Simulation summary

Q: What does r2SCAN meta-GGA give for a neutral vacancy on the C sublattice (V_{C}) (next to 5 Nb and 1 Ta) in ordered Ta0.5Nb0.5C (space group P4/nmm, no. 129) (calculated in a cell of 32 atoms)?
A: The mean radial shift ⟨Δr⟩ of the defect's first neighbours (negative if inward) is 0.054 Å and the maximum host-atom displacement is 0.074 Å.

Task: estimate the r2SCAN+D3(BJ) result for a neutral Se vacancy (site 2 of 3) in Pt2Se3 (space group C2/m) (30-atom cell).
Answer: mean radial shift ⟨Δr⟩ of the defect's first neighbours (negative if inward) -0.009 Å and maximum host-atom displacement 0.087 Å

Task: estimate the r2SCAN meta-GGA result for a neutral Al-on-Ga antisite in GaAl3N4 (space group I-42m) (40-atom cell).
Answer: mean radial shift ⟨Δr⟩ of the defect's first neighbours (negative if inward) -0.051 Å and maximum host-atom displacement 0.051 Å

Task: estimate the r2SCAN meta-GGA result for a neutral Ag-on-Y antisite defect (Ag_{Y}) (site 1 of 2) in AgNaSe4Y2 (space group P2/m, no. 10) (calculated in a cell of 32 atoms).
Answer: mean radial shift ⟨Δr⟩ of the defect's first neighbours (negative if inward) 0.030 Å and maximum host-atom displacement 0.181 Å

Q: What does r2SCAN meta-GGA give for a neutral vacancy on the Si sublattice (V_{Si}) (4-fold site) in CaNiSi3 (space group I4mm, no. 107) (calculated in a cell of 25 atoms)?
A: The mean radial shift ⟨Δr⟩ of the defect's first neighbours (negative if inward) is 0.040 Å and the maximum host-atom displacement is 0.116 Å.

Task: estimate the r2SCAN meta-GGA result for a neutral As-on-Zr antisite in Zr2CuAs4 (space group P-4m2) (28-atom cell).
Answer: mean radial shift ⟨Δr⟩ of the defect's first neighbours (negative if inward) 0.009 Å and maximum host-atom displacement 0.065 Å

Task: estimate the r2SCAN meta-GGA result for a neutral Bi vacancy (site 1 of 2) in Y4GeBi2Te (space group P2/m) (32-atom cell).
Answer: mean radial shift ⟨Δr⟩ of the defect's first neighbours (negative if inward) -0.043 Å and maximum host-atom displacement 0.062 Å

Q: What does r2SCAN meta-GGA give for a neutral vacancy on the Zr sublattice (V_{Zr}) (site 1 of 2) in ordered Hf0.4Zr0.6N (space group I4/mmm, no. 139) (calculated in a cell of 50 atoms)?
A: The mean radial shift ⟨Δr⟩ of the defect's first neighbours (negative if inward) is 0.086 Å and the maximum host-atom displacement is 0.127 Å.

Q: What does DFT (PBEsol) give for a neutral vacancy on the Ag sublattice (v_{Ag}) (2-fold site) in Ag3F8V (space group C222, no. 21) (calculated in a cell of 36 atoms)?
A: The mean radial shift ⟨Δr⟩ of the defect's first neighbours (negative if inward) is 0.018 Å and the maximum host-atom displacement is 0.677 Å.

Q: What does r2SCAN meta-GGA give for a neutral vacancy on the Mo sublattice (V_{Mo}) in Mo2Nb3 (space group I4/mmm, no. 139) (calculated in a cell of 25 atoms)?
A: The mean radial shift ⟨Δr⟩ of the defect's first neighbours (negative if inward) is -0.040 Å and the maximum host-atom displacement is 0.051 Å.

Task: estimate the r2SCAN meta-GGA result for a neutral Al-on-W antisite defect (Al_{W}) in AlNb6W (space group Pm-3, no. 200) (calculated in a cell of 32 atoms).
Answer: mean radial shift ⟨Δr⟩ of the defect's first neighbours (negative if inward) 0.011 Å and maximum host-atom displacement 0.011 Å

Q: What does DFT (PBEsol) give for a neutral Co-on-Ni antisite defect (Co_{Ni}) (next to 4 Co, 4 Ni and 4 Pt) in CoNi2Pt2 (space group I4mm, no. 107) (calculated in a cell of 25 atoms)?
A: The mean radial shift ⟨Δr⟩ of the defect's first neighbours (negative if inward) is -0.006 Å and the maximum host-atom displacement is 0.012 Å.